DFT results

RbTlFeCrVO5(PO4) [C2/m] by r²SCAN => shear modulus G 25 GPa, modulus of elasticity in tension 63 GPa
Ba5Ti4Ge(BO3)10 [R-3] by HSE06 => calculated energy band gap 4.4 eV